Simulation summary

| formula | symmetry | system | functional | remark | result |
|---|---|---|---|---|---|
| Al1 Li1 O6 Sn2 | R3 | - | rigid-ion Morse (force field) | - | cell volume per atom 10.6 Å³ per atom |
| LiCdIrH6 | F-43m | - | BLYP+D3(BJ)+SOC | - | bulk modulus K 68 GPa |
| Ag3 Cl6 Cu1 Na2 | C2 | biaxial ε∥ = -1.2%, (100) plane | PBEsol | - | elastic strain energy 0.556 meV per atom; average in-plane stress (tensile positive) -0.286 GPa |
| Cl1 F5 Ge2 | I4mm | - | HSE06 | - | calculated smallest direct gap 5.159 eV; directional harmonic mean hole mass ⟨1/mh*⟩⁻¹ 1.050 m₀ |
| ordered In0.25Al0.75Sb | I-42m | - | GLLB-SC | - | calculated smallest direct gap 1.851 eV |
| Ga2 Ir1 | Fm-3m | - | LDA | - | electronic density of states near the Fermi level (within about 0.2 eV) 0.417 states/eV per atom; average vF 8.869 10⁵ m/s; GH 28.33 GPa; modulus of elasticity (Hill average) 80.33 GPa; C11 190.1 GPa; C12 149.8 GPa |
| Ba1 Mn1 O6 W1 | P312 | - | PBEsol | - | enthalpy of formation -2.36 eV per atom |
| Pt2 Ru1 Zn1 | P4/mmm | - | PBEsol | - | enthalpy of formation -0.07 eV per atom |
| AgGa2AsSe2 | I-4m2 | - | PET-OMat-S (machine-learned potential) | - | GH 22.80 GPa; modulus of elasticity (Hill average) 59.71 GPa; C11 88.94 GPa; C12 23.81 GPa; C13 41.82 GPa; C33 77.49 GPa |
| AlSb3Nb4O16 | P1 | - | MACE-MPA-0 (machine-learned potential) | - | GH 20.89 GPa; modulus of elasticity (Hill average) 47.86 GPa; Poisson's ratio (Hill) 0.145; longitudinal wave speed cL in a polycrystal 3.320 km s⁻¹; polycrystalline transverse sound velocity 2.139 km s⁻¹; Debye temperature from elastic constants 280.7 K |
| ordered Mg0.5Zn0.5S0.75Se0.25 | P3m1 | - | LDA | - | cell volume per atom 21.1 Å³ per atom |
| K1 Lu1 O2 | P63/mmc | - | r2SCAN | - | cell volume per atom 15.2 Å³ per atom |
| As1 La6 P3 Se2 | C2 | - | r²SCAN+SOC | - | electronic density of states near the Fermi level (within about 0.4 eV) 0.333 states/eV per atom; mixing energy relative to La3As2Se and La3P2Se in the Immm structure 0.976 meV per atom |
| Sc2VC2 | C2/c | - | PBEsol | - | bulk modulus K 142 GPa |
| Br4 Cl2 Na1 Te1 Tl1 | C2 | - | HSE06 | - | lowest optical phonon frequency at Γ (imaginary shown as negative) 16.55 1/cm |
| Fe2RuCo3Ga6 | C2/m | - | r2SCAN | doubtful | average distance from Fe to its 8 nearest neighbors 2.522 Å; average distance from Ru to its 8 nearest neighbors 2.517 Å |
| In1 Nb1 O3 | P4mm | - | PBEsol | doubtful: it relaxed to a cell whose proportions differ from the given one's by over 8% | enthalpy of formation -2.05 eV per atom |
| Al3 As1 P1 Sb1 | P3m1 | - | PBEsol | - | cell volume per atom 24.0 Å³ per atom |
| Cu1 O4 Sr2 Zn1 | P4/mmm | - | r2SCAN | - | electronic density of states near the Fermi level (within about 0.2 eV) 0.084 states/eV per atom |
| Ga2Al2P3As | P3m1 | - | r2SCAN | - | static εr 10.7 |
| Mg2 Pt2 Y1 | I4/mmm | - | PET-OMat-S (machine-learned potential) | - | lowest optical phonon frequency at Γ (imaginary shown as negative) 75.90 1/cm |
| TaRhNi2 | I4/mmm | - | LDA | doubtful: the average over energy may be far from the value at the Fermi level itself, and can even change the other way | electronic density of states near the Fermi level (within about 0.2 eV) 0.746 states/eV per atom |
| RuAl2 | I4/mmm | -2.25% uniaxial strain along [110] | vdW-DF2 | - | cell volume per atom 14.8 Å³ per atom |
| Mg1 O2 Sr1 | P3121 | - | LDA | doubtful: it includes the strain energy of another functional's geometry | enthalpy of formation -2.97 eV per atom |